First-principles data

With r²SCAN, we obtain for an In atom (bonded to 5 O and 1 H; to 5 O without the defect; 2.25 Å from the defect) at interstitial H (charge -1; as H on metal; nearest metals Ga at 1.7 Å, In at 2.3 Å, Ga at 2.9 Å, Ga at 3.2 Å and In at 3.3 Å) in indium gallium oxide (amorphous, 3 In per 1 Ga) (remark: not checked against measurements; a learned potential made the glass; usually not the lowest form at this charge; without the cell's charged background, about 0.2 eV higher per unit of positive charge; with the core hole its sign may differ) an initial-state ΔBE(In 1s) vs. the In mean in the defect-free film of 0.07 eV and an initial-state chemical shift of the In 1s XPS binding energy from the same atom's defect-free value of 0.10 eV.